Simulation summary

1. K2PtC2 (space group P-3m1, no. 164): DFT-r2SCAN wavenumber of the lowest-lying optical phonon at the Brillouin zone centre (negative if imaginary) 56.38 1/cm